First-principles data

SiO₂ on (001) silicon (model 3), Si atom (bonded to 3 O at 1.61 to 1.62 Å and 1 Cl at 2.03 Å; bonded to the added Cl; 3.7 Å into the amorphous SiO2 from the interface) at an O dangling bond (backed by one Si) with Cl in place of the O (charge 0; 5.5 Å into the amorphous SiO2 from the interface) in a stack by DFT-HSE06 (remark: one small model of the interface) -> intrinsic-atomic-orbital (IAO) charge of Si (ground state) 1.69 e